DFT results

GGA-PBEsol run on tetragonal Hf2ZrGeO8 (P-4m2) finished: volume = 11 Å³ per atom